DFT results

Formula, System, Theory, Remark, Result
the reaction CH3CH* + O* → CH2CH* + OH* on Ru(0001), -, harmonic transition-state theory on RPBE//rev-vdW-DF2, -, "log10 of the forward rate constant in s⁻¹ (200 °C, per site at unit coverages) -2.2; log10 of the forward rate constant in s⁻¹ (300 °C, per site at unit coverages) 0.3; log10 of the forward rate constant in s⁻¹ (400 °C, per site at unit coverages) 2.1; log10 of the backward rate constant in s⁻¹ (300 °C, per site at unit coverages) 5.2"
monoclinic Ga2O3, "N_i defect, net spin moment: 0 μB for charge +3, 1 μB for charge +2, metastable defect configuration for charge +3", DFT-HSE06, "the same atoms are lower as another defect; the host also self-traps holes; such barriers missed their lab check, and real ones can be far lower", classical capture barrier from the configuration-coordinate curves (hole capture at charge +2) 0.02 eV; Marcus capture barrier (hole capture at charge +2) 0.02 eV
interstitial Al in amorphous HfO2, "εF = Eg/2, referenced to the VBM", DFT-r2SCAN, not checked against measurements; a learned potential made the glass, most stable charge state 3 e
oxygen adatom on the bare monoclinic HfO2 (-111) facet, at an adsorbate coverage of 0.76 per square nanometre, ωB97M-V//r²SCAN+rVV10, not checked against measurements, adsorption energy (negative if bound) -2.55 eV; adsorption energy (against half a free O2 molecule) 0.12 eV
S-substitutional Au in freestanding ML 2H-WS2, -, r²SCAN+rVV10, not checked against measurements, formation energy when neutral (from fcc Au and α-S) 3.95 eV
pristine W(110), "C atom (bonded to 3 H and Si; one of 5 alike) of intact adsorbed SiMe3(NHSiMe3), surface concentration Γ = 0.88 nm⁻²", r²SCAN+rVV10, "at best metastable, as a reacted form is lower", bond length C-H 1.09 Å; bond length C-Si 1.88 Å; height above the adsorbate-free surface's top heavy atom 5.4 Å
gas-phase dissociative ionization e⁻ + ZrCl2(NMe2) → ZrCl(NMe2) + Cl⁺ + 2 e⁻, -, CCSD(T)//ωB97X-D3(BJ), not checked against measurements; a ground state's spin is unsure, thermochemical threshold energy at 0 K 18.39 eV
Pca2_1 Hf0.5Zr0.5O2 (001) slab in vacuum (6 cation layers), "c as the polar axis, Hf layers alternating with Zr layers, 26 Å² surface cell with 3 H2O added to each side and 1 H⁺ removed from the positive side and placed on the negative side", LDA on r²SCAN+rVV10 geometries, not checked against measurements; some molecules are loosely bound and turn easily; sensitive to the arrangement of H, vacuum level at the polarization's positive face minus that at its negative face 0.92 eV